{"formula": "amorphous SiO2 with a surface OH density of 4.1 nm⁻²", "case": "surface O atom (bonded to Si, and to S of the adsorbate; 2.3 Å below the adsorbate-free surface's top heavy atom) beside adsorbed atomic S, coverage 0.69 per nm²", "xc": "PBEsol ΔSCF on r2SCAN+rVV10 geometries", "remark": "its lab check passed, but had no case like this; one small patch, and a learned potential made the glass; the surface is metastable, as it has a lower form; a bond of the surface opens", "BE(O 1s) relative to E_vac of the surface prior to adsorption (single-line experimental calibration) [eV]": 538.45, "O 1s binding energy shift relative to the substrate peak [eV]": 0.28}
{"formula": "hydroxylated monoclinic HfO2(-111), with 2.3 terminal OH and 2.3 bridging OH per nm²", "case": "O atom (in Cl2HHfO; bonded to H and Hf, and to Hf of the surface) of the adsorbed product of the step O-HfCl3* + H2O → O-HfCl2(OH)* + HCl (earlier: HfCl4 binds at O-H and loses Cl as HCl), coverage 0.76 per nm²", "xc": "r2SCAN ΔSCF on r2SCAN+rVV10 geometries", "remark": "its lab check passed, but had no case like this; the product may have lower forms", "BE(O 1s) relative to E_vac of the surface prior to adsorption (single-line experimental calibration) [eV]": 536.90, "O 1s binding energy shift relative to the substrate peak [eV]": 1.70, "ΔBE_initial(O 1s) vs. substrate peak [eV]": 0.66, "final-state component of the O 1s CLS (referenced to the substrate line) [eV]": 1.04}
{"formula": "Al2O3(0001) (α phase, clean surface)", "case": "surface O atom (bonded to 3 Al, and to Si of the adsorbate; 0.1 Å below the adsorbate-free surface's top heavy atom) beside reacted SiH2Cl2 (split into SiH2 (on O) and 2 × Cl (on Al)), coverage 0.73 per nm²", "xc": "HSE06 ΔSCF on r2SCAN+rVV10 geometries", "remark": "its lab check passed, but had no case like this; other products may be lower", "BE(O 1s) relative to E_vac of the surface prior to adsorption (single-line experimental calibration) [eV]": 536.64, "O 1s binding energy shift relative to the substrate peak [eV]": 1.41}